DFT results

formula	case	functional	remark	result
clean (0001) surface of ruthenium	reaction Hf(OtBu)4 → C16H35HfO4* + H* (by C-H scission; Hf(OtBu)4 = tetrakis(tert-butoxo)hafnium) at a full inhibitor layer of bis(dimethylamino)dimethylsilane (bound by SiMe2(NMe2)2 → SiC6H17N2* + ½ H2; 1.9 per nm²), 1.57 nm² cell, gas at 10 Pa	transition-state theory on r2SCAN+rVV10	not checked against measurements; the inhibitors move aside, over an unknown barrier; with estimated vibrations	kB T² d ln k/dT for the reaction from the adsorbed state at 250 °C 1.79 eV; log10(A / s⁻¹) for the reaction from the adsorbed state at 250 °C 11.4; log10 of the first-order rate constant for reaction of the adsorbed species, in s⁻¹, at 250 °C -5.9; log10(k_rev/s⁻¹) at 250 °C 0.2; log10 of the reaction probability per surface collision at 250 °C -18.8
α-cristobalite SiO2(101) with 4.9 single silanols per nm²	C atom (bonded to 2 H, N and C) of intact adsorbed AlH3(NEtMe2), coverage 0.61 per nm²	r2SCAN+rVV10	-	smallest bond length d(C–H) 1.09 Å; maximum bond distance r_max(C–H) 1.10 Å; internuclear distance of the carbon-nitrogen bond 1.49 Å; C–C bond length 1.51 Å; z coordinate relative to the highest non-hydrogen atom of the slab without adsorbate 2.6 Å
gaseous FeF(CO)4	name: tetracarbonylfluoroiron	ωB97M-V//ωB97X-D3(BJ)	-	Fe 3d AO contribution to the excess-electron MO (optimized anion) 61 %; C 2p AO contribution to the excess-electron MO (optimized anion) 18 %; O 2p AO contribution to the excess-electron MO (optimized anion) 12 %; C 2s AO contribution to the excess-electron MO (optimized anion) 4 %; r_rms of the extra electron's orbital in the relaxed anion 1.5 Å
gas-phase ligand exchange Ru(CH3)Cp(CO)2 + SiH2Cl2 → RuCpCl(CO)2 + SiH2ClCH3	-	transition-state theory with Eckart tunneling on r2SCAN-D4//ωB97X-D3(BJ)	not checked against measurements; part of the path wasn't followed, so the barrier may be higher	common logarithm of the high-pressure limiting rate coefficient in cm³ molecule⁻¹ s⁻¹ at 100 °C -34.6; common logarithm of the high-pressure limiting rate coefficient in cm³ molecule⁻¹ s⁻¹ at 200 °C -30.4; common logarithm of the high-pressure limiting rate coefficient in cm³ molecule⁻¹ s⁻¹ at 300 °C -27.7; common logarithm of the high-pressure limiting rate coefficient in cm³ molecule⁻¹ s⁻¹ at 400 °C -25.8